Relaxed structures from a DFT study of B on Se's site in MgZn3Se4 (P-43m)

They can include metastable forms and reference structures, such as a clean host or a free molecule. Learned potentials proposed many of the starting structures, and made any amorphous part.

A periodic cell (BMg12Se47Zn36, charge +4, atomic moments summing to 0.5 μB), relaxed in r2SCAN:
96
Lattice="5.7376 11.4751 5.7376 5.7376 5.7376 -11.4751 -5.7376 11.4751 -5.7376" pbc="T T T"
Se 1.461 15.679 -12.92
B 5.548 8.436 -11.655
Mg 5.759 11.545 -11.45
Zn 2.943 14.335 -11.446
Mg 0.041 17.161 -11.425
Zn 2.84 20.031 -11.402
Se 4.502 9.569 -10.285
Se 1.46 12.959 -10.044
Se -1.499 15.69 -9.986
Se 4.288 15.774 -10.004
Se 1.456 18.651 -9.967
Se 4.25 21.466 -10.017
Zn 8.605 11.535 -8.606
Zn 0.058 14.377 -8.597
Zn 5.72 14.369 -8.613
Zn 2.889 17.217 -8.578
Zn 0.049 20.113 -8.587
Zn 5.672 20.076 -8.597
Zn 2.868 22.948 -8.622
Zn 5.742 25.786 -8.648
Zn 2.565 11.808 -8.285
Zn 5.456 8.829 -8.182
Se -1.387 12.859 -7.259
Se 1.491 9.953 -7.245
Se 7.246 10.001 -7.192
Se 4.318 12.955 -7.169
Se 1.496 15.74 -7.187
Se 7.195 15.723 -7.166
Se 4.259 18.682 -7.186
Se 1.501 21.485 -7.215
Se 7.127 21.541 -7.249
Se 4.263 24.444 -7.241
Se 4.224 7.122 -7.126
Zn -2.422 14.565 -6.003
Mg 11.4 17.268 -5.81
Zn 8.234 20.026 -5.791
Zn 2.892 8.649 -5.687
Mg 0.056 11.428 -5.706
Mg 5.779 11.478 -5.676
Zn 8.658 14.349 -5.719
Zn 2.893 14.372 -5.694
Mg 0.068 17.215 -5.699
Mg 5.675 17.185 -5.744
Zn 2.85 20.073 -5.74
Mg 5.668 22.974 -5.742
Se 1.451 7.219 -4.293
Se -1.43 9.938 -4.288
Se 1.511 12.917 -4.286
Se 7.243 12.972 -4.272
Se 10.051 15.811 -4.268
Se 4.242 21.488 -4.287
Se 4.293 10.005 -4.247
Se -1.441 15.746 -4.22
Se 4.263 15.746 -4.242
Se 7.12 18.625 -4.235
Se 1.474 18.712 -4.238
Zn 3.199 6.07 -3.17
Zn 2.901 11.48 -2.86
Zn 0.088 14.299 -2.892
Zn 5.74 14.331 -2.899
Zn 2.858 17.213 -2.876
Zn 8.578 17.187 -2.883
Zn 5.656 20.085 -2.899
Zn 2.847 22.924 -2.899
Zn 0.052 8.594 -2.815
Zn 0.022 20.084 -2.822
Zn -2.487 11.091 -2.502
Se -1.457 7.177 -1.474
Se 1.478 10.039 -1.461
Se 4.294 12.947 -1.489
Se -1.468 12.975 -1.475
Se 1.467 15.733 -1.486
Se 7.186 15.747 -1.5
Se -1.455 18.685 -1.457
Se 4.239 18.705 -1.477
Se 4.315 7.222 -1.422
Se 1.467 21.548 -1.425
Se 1.201 3.824 -1.207
Mg 5.735 11.454 -0.065
Zn 2.889 14.336 -0.072
Zn 8.584 14.357 -0.086
Mg 5.737 17.237 -0.071
Zn 2.86 8.631 -0.021
Mg 0.028 11.528 0.022
Mg -0.008 17.174 -0.007
Zn 2.833 20.049 0.002
Se 7.248 12.895 1.376
Se 4.241 15.798 1.389
Se 1.478 7.237 1.475
Se 4.313 9.983 1.451
Se 1.499 12.997 1.492
Se 1.457 18.658 1.451
Zn 5.723 14.31 2.508
Zn 2.602 11.183 2.594
Zn 2.858 17.221 2.847
Se 4.276 13.149 4.266

A periodic cell (BMg6Se23Zn18, charge +1), relaxed in r2SCAN:
48
Lattice="-5.7376 -5.7376 5.7376 -5.7376 5.7376 5.7376 -5.7376 0 -11.4751" pbc="T T T"
Se -7.217 -1.452 -9.976
Se -7.257 1.467 -7.187
Zn -8.707 -3.046 -5.744
Mg -5.795 0.002 -5.713
Zn -8.671 2.842 -5.722
B -10.138 -3.521 -4.375
Se -7.263 -1.527 -4.298
Se -10.028 1.431 -4.266
Zn -11.531 -3.058 -2.96
Zn -8.612 -0.044 -2.871
Zn -2.879 -0.016 -2.872
Zn -11.484 2.83 -2.895
Zn -5.727 2.827 -2.87
Se -7.234 -4.236 -1.487
Se -10.056 -1.53 -1.536
Se -4.292 -1.471 -1.478
Se -12.959 1.464 -1.488
Se -7.236 1.46 -1.489
Se -10.065 4.235 -1.43
Mg -11.469 -0.006 -0.052
Zn -8.669 -2.852 0.001
Mg -5.76 0.009 -0.015
Zn -8.607 2.83 0.03
Se -12.924 -1.505 1.422
Se -7.236 -1.465 1.437
Se -10.017 -4.292 1.461
Se -10.024 1.439 1.457
Se -4.293 1.469 1.467
Se -7.21 4.281 1.453
Zn -5.742 -2.83 2.832
Zn -11.47 2.878 2.816
Zn -8.618 -0.012 2.868
Zn -2.913 0.009 2.883
Zn -5.759 2.866 2.859
Zn -14.033 -0.361 3.196
Se -7.238 -4.203 4.25
Se -10.045 -1.461 4.258
Se -4.294 -1.474 4.272
Se -7.226 1.476 4.257
Mg -5.908 5.654 5.602
Zn -8.661 -2.842 5.747
Mg -11.475 0.032 5.74
Mg -5.78 -0.008 5.726
Zn -8.614 2.876 5.722
Se -7.238 -1.474 7.206
Se -10.008 1.494 7.201
Zn -8.618 0.008 8.583
Se -10.013 -1.446 10.014

A periodic cell (BMg12Se47Zn36, charge +3), relaxed in r2SCAN:
96
Lattice="5.7376 11.4751 5.7376 5.7376 5.7376 -11.4751 -5.7376 11.4751 -5.7376" pbc="T T T"
Se 1.43 15.736 -12.912
Se 4.273 24.418 -12.927
Se 4.725 7.734 -12.253
Mg -0.031 11.511 -11.461
Mg 5.731 22.934 -11.463
Zn 2.886 14.36 -11.428
Mg 0.002 17.264 -11.446
Zn 2.819 20.075 -11.441
B 5.18 8.622 -10.51
Se 4.031 10.254 -10.283
Se 1.475 12.959 -10.003
Se 7.231 12.998 -9.965
Se -1.449 15.774 -10
Se 4.278 15.784 -9.997
Se 1.46 18.701 -9.969
Se 7.218 18.723 -9.975
Se 4.214 21.498 -10.032
Se 7.195 24.424 -10.009
Zn 8.263 16.869 -8.912
Zn 2.864 5.784 -8.561
Zn 5.881 8.454 -8.621
Zn -0.047 8.632 -8.566
Zn -2.866 11.527 -8.621
Zn 8.587 11.496 -8.58
Zn 0.043 14.401 -8.622
Zn 5.699 14.358 -8.599
Zn 2.853 17.225 -8.588
Zn 5.613 20.077 -8.634
Zn 0.058 20.15 -8.563
Zn 2.87 22.977 -8.583
Zn 5.739 25.771 -8.592
Zn 2.783 11.617 -8.434
Se 7.197 9.949 -7.259
Se 7.073 21.558 -7.334
Se 4.292 7.241 -7.205
Se 1.478 10.01 -7.194
Se -1.427 12.952 -7.22
Se 4.299 12.977 -7.151
Se 1.475 15.757 -7.178
Se 4.234 18.698 -7.185
Se 1.492 21.539 -7.154
Se 4.25 24.45 -7.179
Se 7.179 15.735 -7.135
Zn -2.463 14.734 -6.06
Mg 11.313 16.943 -5.838
Zn 8.194 20.184 -5.777
Zn 2.873 2.927 -5.734
Mg 0.001 5.748 -5.707
Zn 2.918 8.656 -5.724
Mg 5.76 11.44 -5.739
Mg 0.058 11.525 -5.72
Zn 8.608 14.289 -5.709
Zn 2.886 14.388 -5.696
Mg 5.684 17.241 -5.714
Mg 0.056 17.259 -5.694
Zn 2.868 20.121 -5.705
Se 1.502 7.249 -4.304
Se -1.434 10.009 -4.328
Se 7.2 12.935 -4.261
Se 4.298 10.024 -4.241
Se 1.519 12.952 -4.246
Se 9.964 15.719 -4.192
Se -1.423 15.772 -4.204
Se 4.276 15.764 -4.227
Se 1.511 18.704 -4.222
Se 7.152 18.694 -4.229
Se 4.267 21.521 -4.234
Zn 0.209 3.102 -2.897
Zn -2.849 5.792 -2.871
Zn 2.997 5.904 -2.935
Zn 0.079 8.645 -2.9
Zn 0.088 14.332 -2.857
Zn 5.771 14.367 -2.862
Zn 2.917 11.49 -2.837
Zn 2.886 17.215 -2.822
Zn 0.02 20.042 -2.839
Zn -2.506 11.099 -2.52
Se 1.589 4.487 -1.472
Se -1.476 7.312 -1.53
Se 1.487 10.038 -1.453
Se -1.482 12.979 -1.482
Se 4.305 12.974 -1.457
Se 7.21 15.784 -1.456
Se 1.511 21.496 -1.468
Se 4.347 7.264 -1.434
Se 1.487 15.743 -1.427
Se 4.274 18.689 -1.428
Mg 0.051 5.959 -0.079
Zn 2.892 8.614 -0.016
Mg 0.011 11.523 0.006
Mg 5.749 11.533 0.023
Zn 2.924 14.351 0
Zn 2.856 20.048 0.012
Se 4.319 10.009 1.487
Se 7.204 13.004 1.514
Se 4.284 15.748 1.529

A periodic cell (BMg6Se23Zn18, charge +3), relaxed in r2SCAN:
48
Lattice="-5.7376 -5.7376 5.7376 -5.7376 5.7376 5.7376 -5.7376 0 -11.4751" pbc="T T T"
Se -7.206 1.382 -7.318
Zn -8.463 -2.427 -5.902
Zn -8.691 2.7 -5.925
Mg -5.675 0.098 -5.735
Se -7.12 -1.393 -4.279
Se -10.002 1.491 -4.277
Zn -11.056 3.321 -3.192
Zn -8.521 0.081 -2.932
Zn -5.704 -2.85 -2.845
Zn -2.905 0.055 -2.841
Zn -5.717 2.883 -2.764
Zn -11.872 -2.479 -2.557
Se -9.883 -1.532 -1.669
Se -4.268 -1.434 -1.452
Se -7.252 1.538 -1.473
Se -9.894 4.43 -1.476
Se -7.184 -4.165 -1.418
Se -13.544 1.051 -0.72
Mg -11.157 0.042 -0.193
Mg -5.79 0.014 -0.041
Zn -8.569 2.941 0.04
Zn -8.603 -2.836 0.066
Se -12.708 -1.644 1.03
B -13.798 0.034 0.987
Se -10.016 1.542 1.431
Se -4.346 1.506 1.417
Se -10.023 -4.189 1.507
Se -7.247 -1.401 1.474
Se -7.243 4.345 1.502
Se -1.561 -1.531 1.562
Zn -8.671 0.031 2.84
Zn -3.004 0.056 2.793
Zn -5.898 2.785 2.797
Zn -5.822 -2.812 2.864
Zn -14.368 0.28 2.902
Se -7.262 -4.157 4.309
Se -10.072 -1.37 4.276
Se -4.37 -1.37 4.271
Se -7.302 1.463 4.263
Se -4.44 4.12 4.265
Mg -6.117 5.491 5.507
Zn -8.726 -2.797 5.737
Zn -8.681 2.822 5.715
Mg -11.505 0.063 5.792
Mg -5.835 0.093 5.762
Se -7.33 -1.355 7.224
Se -10.048 1.532 7.296
Zn -8.899 -0.117 8.608

A periodic cell (BMg6Se23Zn18, charge +3), relaxed in r2SCAN with forces of up to 0.11 eV/Å left:
48
Lattice="-5.7376 -5.7376 5.7376 -5.7376 5.7376 5.7376 -5.7376 0 -11.4751" pbc="T T T"
B -5.717 0.842 -8.403
Se -7.261 1.208 -7.154
Zn -8.227 -2.498 -6.156
Mg -11.479 0.043 -5.725
Zn -8.692 3.079 -5.652
Mg -11.539 -5.551 -5.527
Mg -5.7 -0.047 -5.526
Se -12.942 -1.448 -4.268
Se -9.935 1.508 -4.299
Se -7.214 -1.566 -4.221
Zn -11.386 -2.922 -3.229
Zn -11.601 2.852 -3.157
Zn -14.323 0.041 -2.863
Zn -8.609 -0.013 -2.858
Zn -2.805 -0.005 -2.796
Se -10.374 4.982 -2.115
Se -9.999 -1.612 -1.635
Se -4.275 -1.453 -1.516
Se -12.812 1.501 -1.541
Se -7.188 1.497 -1.521
Se -15.742 -1.266 -1.331
Mg -11.317 -0.021 -0.149
Zn -8.596 -2.873 -0.044
Mg -5.694 0.023 -0.012
Zn -8.186 2.563 0.37
Se -1.61 -1.457 1.336
Se -12.744 -1.512 1.371
Se -7.184 -1.483 1.397
Se -9.96 1.413 1.441
Se -9.894 -4.295 1.471
Se -4.281 1.556 1.493
Se -7.112 4.327 1.521
Zn -3.071 -0.107 2.749
Zn -5.766 -2.926 2.777
Zn -11.368 2.823 2.85
Zn -11.321 -2.917 2.877
Zn -8.529 -0.063 2.861
Zn -13.833 -0.19 2.983
Zn -5.669 2.953 2.986
Se -7.162 1.466 4.229
Se -7.161 -4.23 4.303
Se -9.958 -1.468 4.255
Se -4.356 -1.511 4.267
Se -12.841 1.482 4.278
Zn -8.652 2.817 5.591
Zn -8.587 -2.849 5.724
Mg -11.365 -0.004 5.749
Se -9.94 1.486 7.198

A periodic cell (BMg12Se47Zn36, charge +3), relaxed in r2SCAN:
96
Lattice="5.7376 11.4751 5.7376 5.7376 5.7376 -11.4751 -5.7376 11.4751 -5.7376" pbc="T T T"
B 0.017 18.154 -13.993
Se 1.033 16.484 -13.581
Zn 2.835 20.103 -11.494
Mg 5.72 22.946 -11.479
Mg -0.034 17.139 -11.262
Zn 3.217 14.022 -11.116
Se 4.286 9.998 -10.038
Se 1.461 12.892 -9.982
Se 4.268 15.828 -10.017
Se 1.48 18.686 -10.014
Se 7.209 18.702 -9.994
Se 4.248 21.473 -10.024
Se 7.183 24.446 -9.976
Se -1.482 15.634 -9.932
Zn 5.877 8.602 -8.89
Zn 5.473 25.707 -8.836
Zn 2.927 11.46 -8.562
Zn 0.063 14.323 -8.553
Zn 5.746 14.366 -8.645
Zn 2.846 17.249 -8.556
Zn 0.033 20.082 -8.583
Zn 5.702 20.07 -8.617
Zn 2.848 22.942 -8.635
Zn 8.55 22.918 -8.576
Se 7.208 9.956 -7.318
Se 7.156 15.774 -7.254
Se 1.481 9.992 -7.241
Se -1.44 12.879 -7.21
Se 4.287 12.978 -7.231
Se 1.475 15.754 -7.185
Se 4.246 18.701 -7.192
Se 9.99 18.719 -7.214
Se 1.472 21.496 -7.213
Se 7.167 21.464 -7.199
Se 4.244 24.436 -7.207
Se 4.123 6.913 -7.107
Zn -2.498 14.708 -6.137
Zn 8.45 14.254 -5.865
Mg 5.74 11.435 -5.827
Mg 11.269 17.128 -5.796
Mg 5.706 22.936 -5.756
Mg 0.077 11.479 -5.726
Zn 2.91 14.377 -5.738
Mg 5.712 17.225 -5.748
Mg 0.046 17.259 -5.702
Zn 2.84 20.096 -5.733
Zn 8.576 20.082 -5.743
Zn 2.758 8.772 -5.602
Se 9.793 15.697 -4.381
Se 1.499 7.16 -4.295
Se -1.383 9.939 -4.304
Se 4.317 10.01 -4.268
Se 1.526 12.946 -4.287
Se 7.152 12.892 -4.302
Se -1.45 15.74 -4.273
Se 4.271 15.766 -4.262
Se 7.172 18.697 -4.268
Se 4.239 21.5 -4.261
Se 1.469 18.728 -4.226
Zn 2.936 5.776 -2.867
Zn 0.107 8.576 -2.85
Zn 2.906 11.485 -2.868
Zn 5.673 14.286 -2.904
Zn 0.11 14.364 -2.916
Zn 8.366 17.056 -2.94
Zn 2.868 17.229 -2.872
Zn 5.692 20.084 -2.877
Zn 2.823 22.946 -2.885
Zn -0.013 20.11 -2.838
Zn -2.422 11.313 -2.705
Se 1.443 4.286 -1.536
Se -1.474 7.219 -1.5
Se 4.305 7.214 -1.458
Se 1.514 10.001 -1.477
Se 4.255 12.93 -1.451
Se -1.388 13.013 -1.464
Se 1.477 15.768 -1.467
Se -1.483 18.668 -1.489
Se 4.248 18.704 -1.455
Se 7.106 15.662 -1.444
Se 1.453 21.537 -1.388
Mg 0.021 5.746 -0.018
Zn 2.916 8.619 0.011
Mg 0.081 11.493 -0.013
Mg 5.729 11.463 -0.011
Zn 2.854 14.344 -0.01
Zn 8.568 14.332 0.007
Mg 5.69 17.204 -0.006
Zn 2.833 20.064 0
Se 1.471 7.229 1.436
Se 4.282 10.02 1.485
Se 7.184 12.929 1.463
Se 4.228 15.764 1.48
Zn 2.857 5.771 2.83
Zn 2.857 11.472 2.845
Zn 5.702 14.324 2.801

A periodic cell (BMg6Se23Zn18, atomic moments summing to 0.5 μB), relaxed in r2SCAN with forces of up to 0.12 eV/Å left:
48
Lattice="-5.7376 -5.7376 5.7376 -5.7376 5.7376 5.7376 -5.7376 0 -11.4751" pbc="T T T"
Se -7.257 1.486 -7.204
Zn -8.693 2.852 -5.771
Zn -8.775 -3.068 -5.713
Mg -5.811 0.028 -5.717
Mg -11.395 -5.558 -5.634
B -10.261 -3.771 -4.507
Se -7.26 -1.516 -4.324
Se -10.024 1.446 -4.27
Zn -11.493 -3.077 -3.035
Zn -5.751 -2.833 -2.926
Zn -8.628 -0.074 -2.881
Zn -11.52 2.845 -2.927
Zn -5.74 2.838 -2.876
Zn -2.869 -0.006 -2.849
Se -7.239 -4.228 -1.484
Se -10.086 -1.52 -1.523
Se -4.302 -1.459 -1.469
Se -12.965 1.489 -1.492
Se -7.248 1.463 -1.493
Se -10.08 4.252 -1.444
Mg -11.473 0.021 -0.064
Zn -8.691 -2.826 -0.006
Mg -5.761 0.031 0
Zn -8.618 2.849 0.016
Se -12.932 -1.498 1.404
Se -7.24 -1.458 1.442
Se -1.445 -1.408 1.437
Se -10.011 -4.285 1.468
Se -10.028 1.46 1.463
Se -4.289 1.489 1.474
Se -7.215 4.29 1.451
Zn -5.767 -2.841 2.864
Zn -8.621 0.002 2.869
Zn -2.885 -0.003 2.867
Zn -5.752 2.892 2.879
Zn -14.045 -0.341 3.176
Se -7.218 -4.245 4.28
Se -10.052 -1.451 4.258
Se -4.29 -1.465 4.257
Se -7.226 1.481 4.263
Zn -8.638 -2.843 5.73
Mg -11.473 0.05 5.75
Mg -5.768 -0.016 5.73
Zn -8.601 2.903 5.732
Se -7.25 -1.46 7.204
Se -10.008 1.51 7.208
Zn -8.628 0.001 8.608
Se -10.066 -1.403 10.043

A periodic cell (BMg6Se23Zn18, charge +2, atomic moments summing to 0.6 μB), relaxed in r2SCAN:
48
Lattice="-5.7376 -5.7376 5.7376 -5.7376 5.7376 5.7376 -5.7376 0 -11.4751" pbc="T T T"
Se -7.426 1.481 -7.118
Zn -8.258 -2.514 -6.125
Mg -11.499 -0.018 -5.667
Zn -8.688 2.977 -5.702
Mg -11.467 -5.595 -5.567
Mg -5.854 0.193 -5.633
Se -7.186 -1.486 -4.271
Se -12.867 -1.597 -4.191
Se -10.013 1.511 -4.242
B -10.398 -5.135 -3.088
Zn -11.662 2.832 -3.102
Zn -11.506 -3.248 -2.897
Zn -8.665 -0.043 -2.875
Zn -2.823 0.02 -2.818
Se -10.279 4.816 -1.889
Se -10.009 -1.651 -1.615
Se -7.126 -4.211 -1.517
Se -4.255 -1.45 -1.509
Se -12.881 1.453 -1.51
Se -7.203 1.465 -1.539
Se -15.78 -1.32 -1.357
Mg -11.343 -0.074 -0.134
Zn -8.569 -2.841 -0.032
Mg -5.71 0.011 -0.027
Zn -8.217 2.576 0.31
Se -12.826 -1.474 1.388
Se -7.161 -1.48 1.431
Se -1.602 -1.387 1.421
Se -9.967 1.416 1.426
Se -9.927 -4.251 1.472
Se -4.331 1.542 1.478
Se -7.147 4.327 1.499
Zn -13.998 0.201 2.579
Zn -5.737 -2.937 2.809
Zn -11.369 2.871 2.825
Zn -11.383 -2.856 2.875
Zn -8.536 -0.045 2.879
Zn -3.012 0.041 2.87
Zn -5.71 2.936 2.966
Se -7.162 -4.242 4.318
Se -9.957 -1.469 4.273
Se -4.347 -1.488 4.263
Se -7.178 1.466 4.285
Mg -11.426 0.006 5.697
Zn -8.637 2.863 5.673
Zn -8.593 -2.862 5.764
Se -9.953 1.441 7.194
Zn -8.593 -0.074 8.584

A periodic cell (BMg6Se23Zn18, charge +2, atomic moments summing to 0.6 μB), relaxed in r2SCAN:
48
Lattice="-5.7376 -5.7376 5.7376 -5.7376 5.7376 5.7376 -5.7376 0 -11.4751" pbc="T T T"
Se -7.17 1.34 -7.233
Zn -8.266 -2.526 -6.119
Zn -8.726 2.718 -5.963
Mg -11.45 0.027 -5.747
Mg -5.75 0.008 -5.553
Se -10.014 1.498 -4.284
Se -12.848 4.325 -4.334
Se -7.277 -1.523 -4.193
Zn -8.668 0.035 -2.886
Zn -11.473 2.926 -2.918
Zn -2.771 0.009 -2.742
Zn -5.63 2.751 -2.615
Zn -11.841 -2.53 -2.493
Se -12.94 1.452 -1.566
Se -4.266 -1.446 -1.457
Se -10 -1.467 -1.425
Se -7.29 1.473 -1.434
Se -7.211 -4.184 -1.332
Se -10.103 4.234 -1.32
Mg -5.771 -0.023 0.001
Mg -11.446 0.102 -0.027
Zn -8.622 -2.819 0.148
Mg -16.825 -0.065 0.105
Zn -8.64 2.86 0.109
Se -13.115 -1.466 1.248
B -14.629 -0.229 1.314
Se -4.268 1.454 1.407
Se -7.202 -1.449 1.541
Se -10.034 1.441 1.546
Se -7.236 4.285 1.485
Se -9.989 -4.25 1.587
Zn -2.87 -0.024 2.727
Zn -5.796 2.797 2.778
Zn -5.749 -2.914 2.876
Zn -8.594 -0.006 2.923
Zn -11.452 2.861 2.924
Zn -14.561 0.209 3.321
Se -4.28 4.188 4.091
Se -4.274 -1.425 4.206
Se -9.981 -1.455 4.339
Se -7.195 1.467 4.273
Se -7.019 -4.325 4.409
Zn -8.552 -2.931 5.723
Zn -8.551 2.912 5.701
Mg -11.465 0.004 5.806
Se -7.183 -1.461 7.173
Se -9.98 1.54 7.177
Zn -8.667 -0.006 8.497

A periodic cell (BMg12Se47Zn36, charge +5), relaxed in r2SCAN:
96
Lattice="5.7376 11.4751 5.7376 5.7376 5.7376 -11.4751 -5.7376 11.4751 -5.7376" pbc="T T T"
Zn 3.215 16.823 -13.983
Se 4.247 12.948 -12.958
Se 4.237 18.706 -12.969
Se 1.434 15.692 -12.917
Se 4.275 24.419 -12.932
B 5.384 8.845 -11.811
Mg 5.725 17.251 -11.482
Mg 5.727 22.92 -11.478
Mg 5.76 11.685 -11.433
Zn 2.899 14.348 -11.442
Mg 0.015 17.185 -11.449
Zn 2.849 20.025 -11.399
Se 4.483 9.674 -10.26
Se 1.43 12.953 -10.064
Se 7.244 13.002 -9.966
Se -1.515 15.718 -9.994
Se 4.279 15.749 -10.012
Se 1.439 18.649 -9.987
Se 7.206 18.72 -9.997
Se 4.248 21.468 -10.025
Se 7.191 24.389 -10.009
Zn 8.239 16.856 -8.954
Zn 0.043 14.395 -8.625
Zn 5.704 14.358 -8.604
Zn 2.863 17.195 -8.611
Zn 0.031 20.089 -8.584
Zn 5.642 20.055 -8.61
Zn 2.865 22.937 -8.62
Zn 8.59 22.962 -8.612
Zn 5.754 25.762 -8.618
Zn 2.522 11.834 -8.288
Zn 5.507 8.803 -8.136
Se 1.466 9.971 -7.251
Se -1.42 12.881 -7.279
Se 7.135 21.509 -7.261
Se 4.185 7.143 -7.158
Se 7.259 10.014 -7.194
Se 4.303 12.932 -7.182
Se 1.489 15.721 -7.199
Se 7.186 15.718 -7.159
Se 4.224 18.668 -7.21
Se 1.48 21.479 -7.219
Se 4.261 24.424 -7.237
Se 10.122 18.959 -7.086
Mg 11.125 16.825 -6.071
Zn -2.401 14.52 -5.936
Mg 5.646 17.183 -5.761
Mg 5.672 22.949 -5.763
Zn 2.845 8.659 -5.691
Mg 0.022 11.437 -5.712
Mg 5.748 11.454 -5.68
Zn 2.884 14.348 -5.7
Zn 8.593 14.278 -5.713
Mg 0.055 17.194 -5.726
Zn 8.168 20.039 -5.73
Zn 2.84 20.076 -5.75
Se 1.402 7.218 -4.305
Se -1.456 9.954 -4.292
Se 1.483 12.907 -4.29
Se 7.196 12.938 -4.255
Se 1.476 18.674 -4.27
Se 4.245 21.481 -4.296
Se 4.273 9.985 -4.244
Se 4.246 15.738 -4.25
Se 9.974 15.716 -4.221
Se -1.446 15.75 -4.205
Se 7.08 18.614 -4.215
Zn 3.178 6.108 -3.208
Zn 2.862 11.457 -2.867
Zn 0.085 14.285 -2.867
Zn 5.715 14.338 -2.884
Zn 2.85 17.2 -2.866
Zn 8.536 17.174 -2.885
Zn 0.015 20.018 -2.877
Zn 5.622 20.083 -2.871
Zn 2.848 22.917 -2.925
Zn 0.028 8.61 -2.83
Se 1.458 10.013 -1.452
Se 4.256 12.931 -1.5
Se 1.45 15.733 -1.474
Se 7.171 15.741 -1.48
Se 4.218 18.686 -1.46
Se 1.501 21.465 -1.491
Se 4.287 7.199 -1.427
Se 1.21 3.935 -1.216
Mg 5.712 11.455 -0.075
Zn 2.859 14.316 -0.078
Zn 8.604 14.362 -0.09
Mg 5.7 17.209 -0.059
Zn 2.869 8.629 -0.028
Zn 2.834 20.032 0.028
Se 7.255 12.891 1.363
Se 4.208 15.774 1.411
Se 4.305 9.989 1.464
Zn 5.761 14.337 2.456
Zn 2.875 5.798 2.873

A periodic cell (BMg6Se23Zn18, charge +5), relaxed in HSE06:
48
Lattice="-5.7376 -5.7376 5.7376 -5.7376 5.7376 5.7376 -5.7376 0 -11.4751" pbc="T T T"
Se -7.018 -1.295 -9.769
B -6.035 -0.3 -8.394
Se -6.953 1.208 -7.527
Zn -8.248 -2.502 -6.119
Mg -5.663 0.03 -5.521
Zn -8.889 3.213 -5.4
Se -9.922 1.357 -4.364
Se -7.2 -1.484 -4.253
Zn -2.842 0.075 -2.87
Zn -11.4 2.53 -2.932
Zn -8.549 0.015 -2.849
Zn -11.646 -2.448 -2.706
Se -10.224 4.541 -1.821
Se -15.638 -1.474 -1.537
Se -9.915 -1.471 -1.473
Se -4.265 -1.373 -1.508
Se -12.903 1.408 -1.461
Se -7.232 1.557 -1.512
Se -7.131 -4.169 -1.43
Mg -5.796 0.017 -0.073
Mg -11.328 0.044 -0.013
Zn -8.579 -2.865 0.06
Zn -8.254 2.612 0.367
Se -4.357 1.548 1.344
Se -12.8 -1.465 1.423
Se -7.199 -1.418 1.424
Se -9.961 -4.204 1.511
Se -9.983 1.477 1.514
Se -7.152 4.388 1.491
Zn -5.771 -2.829 2.765
Zn -3.238 0.089 2.799
Zn -5.726 2.911 2.818
Zn -11.366 -2.846 2.946
Zn -8.563 -0.022 2.865
Zn -11.404 2.91 2.851
Zn -13.846 -0.143 3.071
Se -7.19 -4.175 4.239
Se -4.331 -1.467 4.242
Se -7.142 1.499 4.213
Se -9.977 -1.392 4.282
Mg -5.99 5.484 5.331
Zn -8.906 2.591 5.357
Zn -8.635 -2.852 5.679
Mg -5.78 0.005 5.69
Mg -11.406 0.051 5.758
Se -7.247 -1.433 7.14
Se -9.966 1.546 7.207
Zn -8.584 0.074 8.521

A periodic cell (BMg6Se23Zn18, charge +4, net moment 1 μB), relaxed in HSE06 with forces of up to 0.11 eV/Å left:
48
Lattice="-5.7376 -5.7376 5.7376 -5.7376 5.7376 5.7376 -5.7376 0 -11.4751" pbc="T T T"
Se -7.256 1.377 -7.035
Se -10.273 -2.006 -6.857
Zn -8.151 -2.713 -5.907
Mg -11.453 -0.008 -5.68
Mg -5.664 -0.026 -5.616
Zn -8.655 2.862 -5.622
Se -12.7 -1.966 -4.509
Se -7.146 -1.504 -4.162
Se -9.999 1.41 -4.239
Se -12.873 4.276 -4.21
Zn -3.076 -0.319 -3.06
Zn -11.357 2.861 -2.863
Zn -8.592 -0.005 -2.846
Zn -5.747 2.797 -2.832
Zn -14.615 0.315 -2.547
Zn -11.717 -2.698 -2.42
Se -12.769 1.374 -1.466
Se -7.205 1.427 -1.455
Se -7.195 -4.278 -1.434
Se -15.729 -1.451 -1.39
Se -9.941 -1.515 -1.435
Se -4.269 -1.523 -1.388
Se -10.003 4.225 -1.371
Mg -5.782 -0.047 -0.016
Zn -8.562 2.778 0.049
Zn -8.599 -2.946 0.052
Mg -11.332 -0.046 0.111
Se -12.889 -1.514 1.455
Se -7.244 -1.468 1.453
Se -9.928 1.437 1.54
Se -4.402 1.41 1.547
Se -7.145 4.223 1.472
Se -9.961 -4.287 1.552
Zn -5.768 -2.936 2.589
Zn -2.581 0.316 2.582
Zn -8.564 -0.023 2.931
Zn -11.4 2.772 2.916
Zn -5.781 2.882 2.972
Zn -13.973 -0.389 3.245
Se -10.064 -1.453 4.247
Se -7.187 -4.131 4.33
Se -7.158 1.416 4.334
B -5.927 -3.126 5.624
Zn -8.964 -2.947 5.72
Zn -8.497 2.892 5.719
Mg -5.763 -5.711 5.752
Mg -11.468 -0.009 5.759
Se -9.922 1.448 7.133
